{"compound": "trigonal Mg2PCl", "space_group": "#156", "method": "PET-MAD-S 1.6 (machine-learned potential)", "cell volume per atom [Å3/atom]": 21}
{"compound": "cubic Sc4CN3", "space_group": "#221", "method": "r²SCAN+D3(BJ)", "cell volume per atom [Å3/atom]": 12}